Computed values

Cu2GaRhO4 (P-3m1), temperature: 300 | Boltzmann equation in r²SCAN+U | mean lattice thermal conductivity in r2SCAN+U at 300 K: 34.6 W/(m K) | lattice thermal conductivity in its worst direction at 300 K by the Boltzmann equation in r2SCAN+U: 30.91 W/(m K) | ratio of the best direction's lattice thermal conductivity to the worst's at 300 K by the Boltzmann equation in r2SCAN+U: 1.36 | mean width of the phonons, as a share of their frequency, at 300 K by the Boltzmann equation in r2SCAN+U: 1.43 % | share of the lattice thermal conductivity that is tunnelling between modes at 300 K by the Boltzmann equation in r2SCAN+U: 0.52 %
NiAs-type platinum monobismuthide (P63/mmc, hexagonal) | r²SCAN+rVV10 | density: 14.79 g/cm³ | energy above competing phases: -55 meV/atom | cohesive energy: 4.60 eV/atom | states at Fermi level: 0.44 per eV per atom
(0001)-oriented Zr2N2S surface (P-3m1, trigonal) | r²SCAN | surface energy: 1.14 J/m²
NiPd4O5 (C2/c), temperature: 300 | Boltzmann equation in PET-OMat, on a structure that the potential relaxed and DFT didn't | share of the lattice thermal conductivity that is tunnelling between modes at 300 K by the Boltzmann equation in a learned potential: 1.09 % | share of the heat-carrying phonons' scattering that is by four-phonon collisions at 300 K by the Boltzmann equation in a learned potential: 11.3 % | free path beyond which half of the heat is carried at 300 K by the Boltzmann equation in a learned potential: 145.1 nm | lattice thermal conductivity along a at 300 K by the Boltzmann equation in a learned potential: 35.90 W/(m K) | lattice thermal conductivity along b at 300 K by the Boltzmann equation in a learned potential: 38.23 W/(m K) | lattice thermal conductivity along c at 300 K by the Boltzmann equation in a learned potential: 45.72 W/(m K)
ScYCSe (R3m, rhombohedral), temperature: 300 | Boltzmann equation in PET-MAD, on a structure that the potential relaxed and DFT didn't | share of the lattice thermal conductivity that is tunnelling between modes at 300 K by the Boltzmann equation in a learned potential: 1.45 % | share of the heat-carrying phonons' scattering that is by four-phonon collisions at 300 K by the Boltzmann equation in a learned potential: 6.1 % | free path beyond which half of the heat is carried at 300 K by the Boltzmann equation in a learned potential: 21.2 nm | lattice thermal conductivity along a at 300 K by the Boltzmann equation in a learned potential: 7.13 W/(m K) | lattice thermal conductivity along b at 300 K by the Boltzmann equation in a learned potential: 7.13 W/(m K) | lattice thermal conductivity along c at 300 K by the Boltzmann equation in a learned potential: 8.22 W/(m K)
Ti8C2N (C2/m, monoclinic) | r²SCAN with the coupling to phonons | Sommerfeld coefficient γ in r2SCAN: 22.99 mJ/(mol K²)
AlInS3 (P61, hexagonal) | TASK | calculated excess of the least direct gap over the band gap in TASK: 0.13 eV
(110)-oriented MgCs2GeTe4 surface (C2, monoclinic) | r²SCAN+rVV10 | surface energy: 0.18 J/m²
ZrOSe (P213, cubic) | r²SCAN | bulk modulus: 133 GPa
HgSr2As2 (Cmc21, orthorhombic) | r²SCAN+rVV10 | bulk modulus: 45 GPa
Lu2Pb6O9 (Cccm, orthorhombic) | r²SCAN | density: 9.01 g/cm³ | energy above competing phases: 57 meV/atom | cohesive energy: 4.97 eV/atom
Ba4Sr4PbFe4Hf2O16Br6 (P2/m) | r²SCAN+U | energy of formation: -2.66 eV per atom
(210)-oriented CaLiSbSiO6 surface (P42/n, tetragonal) | r²SCAN | surface energy: 1.13 J/m²
SbSi3Te6 (P-31m, trigonal) | HSE06+D3 | calculated least direct gap: 1.21 eV | density: 5.37 g/cm³ | energy above competing phases: 16 meV/atom
Lu2CN (P4/mmm) | r²SCAN | energy of formation: -1.13 eV per atom
GeSe (Cmc21) | HSE06 with spin-orbit coupling | excess of the least direct gap over the band gap by HSE06 with spin-orbit coupling: 0.00 eV | narrowing of HSE06's band gap by spin-orbit coupling: 0.09 eV
I-copper tungsten selenide | r²SCAN+rVV10 | shear modulus: 19 GPa | Young's modulus: 48 GPa
Si3B3O9N (P-6c2, hexagonal) | r²SCAN | density: 2.54 g/cm³ | energy above competing phases: 88 meV/atom | cohesive energy: 6.51 eV/atom
WTeSe (Pnma, orthorhombic) | HSE06+D3 | net moment: 0.00 μB per atom
ZnCdSiTe2Se2 (C2, monoclinic), carriers: holes, per-atom: 0.1 | r²SCAN | superconducting temperature with 0.1 holes per atom in r2SCAN: 0.7 K | superconducting temperature by anisotropic theory with 0.1 holes per atom in r2SCAN: 0.8 K | electron-phonon coupling λ with 0.1 holes per atom in r2SCAN: 0.51 | logarithmic mean energy of the phonons that couple with 0.1 holes per atom in r2SCAN: 5.9 meV
(10-11)-oriented Hf6Ga12ScLa6Ca6SbO48 surface (R-3, rhombohedral) | r²SCAN (remark: may be polar) | surface energy: 1.49 J/m²
Ga4Na3CsSb16 (P21/m, monoclinic) | HSE06 | calculated band gap: 0.74 eV
bismutocolumbite (bismuth niobate) | r²SCAN with the gap of HSE06, with independent particles | highest principal refractive index at 450 nm: 2.45
chalcopyrite manganese germanium diarsenide | r²SCAN+rVV10 with the gap of HSE06, with independent particles | film's extinction coefficient k at 365 nm: 1.90 | film's refractive index n at 365 nm: 3.71
MgTm5CaS8 (P42/mmc, tetragonal) | r²SCAN, from the optical spectrum | plasma energy of the free electrons: 3.69 eV
(10-12)-oriented Al4Zr5 surface (P63/mcm, hexagonal) | r²SCAN (remark: perhaps lowered by a distortion) | surface energy: 1.83 J/m²
silicon monotelluride (SiTe) (Cmc21, orthorhombic), (010) facet | r²SCAN+D4 | ionization potential: 4.67 eV
ZrScAcBaO6 (P1, triclinic) | r²SCAN | density: 6.90 g/cm³ | cohesive energy: 6.92 eV/atom
TaCdBa2O6 (Fm-3m, cubic) | r²SCAN | root-mean-square Fermi velocity: 3.27 10⁵ m/s | plasma frequency along a: 2.93 eV | plasma frequency along b: 2.93 eV | plasma frequency along c: 2.93 eV
NbUO5 (Pbcm, orthorhombic), element: O | harmonic phonons (r²SCAN, with PBEsol+U's Born charges) | lowest optical phonon at Γ (negative if imaginary) by r2SCAN: 50 cm⁻¹ | highest phonon at Γ without the LO shift by r2SCAN: 858 cm⁻¹ | lowest phonon among the waves that double the cell (negative if imaginary) by r2SCAN: 29 cm⁻¹ | most imaginary phonon (negative, or 0 if there is none) by r2SCAN: 0 cm⁻¹ | top of the phonon spectrum by r2SCAN: 961 cm⁻¹ | mean phonon frequency by r2SCAN: 335 cm⁻¹
SbSiSe3 (P21/c, monoclinic) | r²SCAN with the gap of HSE06, with independent particles | film's extinction coefficient k at 365 nm: 1.88 | film's refractive index n at 365 nm: 4.16
arsenopyrite-type rhodium diphosphide | r²SCAN | net moment: 0.00 μB per atom